First-principles data

ScSe3Si [#148] was studied in r2SCANh, where its calculated smallest direct gap equals 2.202 eV.

Ga2N4ScY [#25] was studied in optB88-vdW, where its calculated smallest direct gap equals 2.000 eV.

Within mBJ, Ag2SiTe3 [#9] is found to have a calculated smallest direct gap of 0.867 eV.

Within r2SCAN meta-GGA, SiSn [#164] (+2% uniaxial strain along [11-20], other dimensions held) (remark: doubtful) is found to have a calculated smallest direct gap of 0.273 eV.

Within LAK, Pb2Hg2STe3 [P3m1] (on the lattice of Cd2Hg2STe3) is found to have a calculated smallest direct gap of 0.371 eV.

Within HSE03, Cl6Ge2Pb [#12] is found to have a calculated smallest direct gap of 3.578 eV.

AlIn3P2Sb2 [#115] was studied in GGA-PBEsol, where its calculated smallest direct gap equals 0.164 eV.

Within HSE06 hybrid DFT, In5P2Sb3 [#44] is found to have a calculated smallest direct gap of 0.303 eV.

Within DD-RSH-CAM, CdLi2STe [#156] (+4.5% biaxial strain in the (0001) plane, other dimensions held) is found to have a calculated smallest direct gap of 2.603 eV.

C5H6N2O5 [#2] (at 6 GPa) was studied in r2SCAN0, where its calculated smallest direct gap equals 4.523 eV.

C16H4F6P2O2 [#2] was studied in DD-RSH-CAM, where its calculated smallest direct gap equals 3.110 eV.

Ba2Br6KTl [#146] was studied in HSE06 hybrid DFT, where its calculated smallest direct gap equals 5.243 eV.

Within evGW0@PBEsol, CdCu2Ga2S6Zn [#1] (-1.2% biaxial strain in the (001) plane) is found to have a calculated smallest direct gap of 1.348 eV.

HfI6Ru [#162] was studied in r2SCAN meta-GGA, where its calculated smallest direct gap equals 1.443 eV.

F6Li2Ti [#136] (at 6 GPa) was studied in GW (G0W0 from HSE06), where its calculated smallest direct gap equals 9.603 eV.

BGa5InP7 [#160] was studied in GW (G0W0 from HSE06), where its calculated smallest direct gap equals 0.997 eV.

Within HSE06 hybrid DFT, C4H10Cl2N10Zn [#15] (at 16 GPa) is found to have a calculated smallest direct gap of 5.521 eV.

Within HLE17, N2Se2Sr5 [#12] is found to have a calculated smallest direct gap of 1.696 eV.

Within r2SCAN+D3(BJ), I2La2Pb [#166] is found to have a calculated smallest direct gap of 0.668 eV.

Within PBEsol0, Pb4Zn2N2AsP [Pm] is found to have a calculated smallest direct gap of 1.268 eV.

C6H5NO2 [#2] (at 2 GPa) was studied in HSE06+D3 (remark: doubtful: two programs disagree under rVV10), where its calculated smallest direct gap equals 4.289 eV.

Within DFT-LDA, C4H5N2O3P [P21/c] (at 2 GPa) is found to have a calculated smallest direct gap of 2.151 eV.

SrCu2O2 [I41/amd] (+2.25% uniaxial strain along [110]) was studied in GGA-PBEsol, where its calculated smallest direct gap equals 1.650 eV. In the lab, unstrained SrCu2O2 (tetragonal, I41/amd) shows a band gap of 3.3 eV (direct).

Cd2Se3Te2Zn3 [#160] (on the lattice of Hg2Zn3Se3Te2) was studied in GW (G0W0 from r2SCAN), where its calculated smallest direct gap equals 0.980 eV.

Within r2SCAN meta-GGA, Cd4PbS5 [#160] is found to have a calculated smallest direct gap of 1.704 eV.

Within HSE06 hybrid DFT, monoclinic Ga2Se3 (+3.6% shear strain between [100] and [010]) is found to have a calculated smallest direct gap of 2.104 eV. Measurements on unstrained Ga2Se3 (β, Cc) find a band gap of 1.98 eV (300 K, electrical).

CSe2 [#64] (at 3 GPa) was studied in HSE06+D3(BJ), where its calculated smallest direct gap equals 2.103 eV and its hole mass (harmonic mean over directions) equals 0.446 m_e.

SrY2Te4 [P2/m] was studied in WC, where its calculated smallest direct gap equals 0.448 eV.

Within HSE06 hybrid DFT, Cd3SSe3Zn [#156] is found to have a calculated smallest direct gap of 1.569 eV.

As2K3Na6O12Sb [#23] was studied in HSE06 hybrid DFT, where its calculated smallest direct gap equals 4.867 eV.

Within DFT-LDA, B3InN2P2 [#25] (remark: doubtful: the gap is so narrow that the bands may be crossed or inverted) is found to have a calculated smallest direct gap of 0.377 eV.

La2NbO8Ta [#5] (+1.6% biaxial strain in the (100) plane) was studied in GW (G0W0 from HSE06), where its calculated smallest direct gap equals 6.229 eV.